Computed values

Q: What does hybrid DFT (HSE06) give for Pb4SSe2Te in Cmme (remark: doubtful)?
A: The extinction coefficient at 589 nm is 1.344.

Q: What does TPSS give for HfAg5 in P4/mmm (remark: doubtful)?
A: The extinction coefficient at 589 nm is 3.901.

Task: estimate the hybrid DFT (HSE06) result for Al2Ca4Ge2AsP in Pm (on the lattice of Sr4Al2Ge2AsP) (remark: doubtful).
Answer: extinction coefficient at 589 nm 1.075

Q: What does DFT (PBEsol) give for CdAu2SiS3Se in Cm (remark: doubtful: two programs disagree under PBEsol)?
A: The extinction coefficient at 589 nm is 0.542.

Q: What does DFT (r2SCAN) give for LiHfPtGa in F-43m (remark: doubtful: two programs disagree under PBEsol)?
A: The extinction coefficient at 589 nm is 0.016, the 193 nm refractive index is 1.914 and the extinction coefficient at 193 nm is 2.930.

Q: What does hybrid DFT (HSE06) give for cadmium mercury magnesium selenide (CdHg3MgSe5) in Imm2 (at 3 GPa) (remark: doubtful)?
A: The extinction coefficient at 589 nm is 0.448.

Q: What does DFT (r2SCAN) give for lithium cadmium nitride (Li4CdN2) in C2/m (-1.2% biaxial strain in the (0001) plane) (remark: doubtful)?
A: The extinction coefficient at 589 nm is 0.283.

Task: estimate the DFT (r2SCAN) result for yttrium lutetium nitride (YLuN2) in P-3m1 (at 12 GPa) (remark: doubtful).
Answer: extinction coefficient at 589 nm 0.833

Task: estimate the M11 result for copper cadmium gallium telluride (CuCd2GaTe4) in Pmn2_1 (remark: doubtful).
Answer: extinction coefficient at 589 nm 0.000

Task: estimate the DFT (PBEsol) result for PbGe2Si5 in Pmm2 (at 6 GPa) (remark: doubtful).
Answer: extinction coefficient at 589 nm 0.928

Q: What does DFT (r2SCAN) give for antiperovskite InSc3N (+1.5% uniaxial strain along [001]) (remark: doubtful: two programs disagree under PBEsol)?
A: The extinction coefficient at 589 nm is 2.310.

Task: estimate the DFT (PBEsol) result for lead iron tantalum oxide (Pb2FeTaO6) in P4/mmm (-3.6% biaxial strain in the (110) plane) (remark: not the ground state; doubtful: two programs disagree under PBEsol).
Answer: extinction coefficient at 589 nm 0.630

Task: estimate the evGW0@r2SCAN result for ordered W0.75Mo0.25O3 in I4mm (-1.2% uniaxial strain along [100]) (remark: doubtful).
Answer: extinction coefficient at 589 nm 0.029

Q: What does DFT (r2SCAN) give for Cu2CaGeS4 in I-42m (remark: doubtful: two programs disagree under PBEsol)?
A: The extinction coefficient at 589 nm is 0.157.

Task: estimate the MGGAC result for AlIn4P4Sb in Imm2 (at 2 GPa) (remark: doubtful).
Answer: extinction coefficient at 589 nm 0.104

Q: What does DFT (r2SCAN) give for intermetallic Mo2Ni7 in C2/m (remark: doubtful: two programs disagree under PBEsol)?
A: The extinction coefficient at 589 nm is 4.946.